Simulation summary

Q: What does DFT-HSE06 give for the Au-Ni-In compound Au$_3$Ni$_4$In$_2$ (No. 12) (-1% isotropic strain within the (001) plane)?
A: The V/N is 14.7 Å3/atom.

Task: estimate the rVV10 result for NbMoSe$_4$ (niobium molybdenum selenide) (No. 51).
Answer: ΔE$_f$ -0.68 eV atom⁻¹

Q: What does MACE-MPA-0 (machine-learned potential) give for the Ir-Ni-Ag compound Ir$_2$NiAg$_3$ (No. 12)?
A: The V/N is 15.4 Å3/atom.

Q: What does MACE-MPA-0 (machine-learned potential) give for the Ta-Ir-Al compound Ta$_3$Ir$_4$Al (No. 123) (remark: without LO-TO splitting)?
A: The highest phonon wavenumber at q = 0 (without LO–TO splitting) is 324 1/cm.

Task: estimate the DFT-r2SCAN result for CdPb$_2$SnS$_4$ (cadmium lead tin sulfide) (No. 12).
Answer: lowest ω$_{opt}$(Γ) (< 0 if imaginary) 44.24 1/cm

Q: What does PET-OMAD-S (machine-learned potential) give for Pt2Cu3Ag2 (R3m)?
A: The V/N is 14.0 Å3/atom.

Task: estimate the HISS result for Fr2AsOF5 (I4mm) (-0.8% uniaxial strain along [110]).
Answer: calculated bandgap energy 6.11 eV

Task: estimate the DFT-r2SCAN result for Sr2Ag2MgO2Se2 (I4/mmm).
Answer: calculated min. direct gap 1.421 eV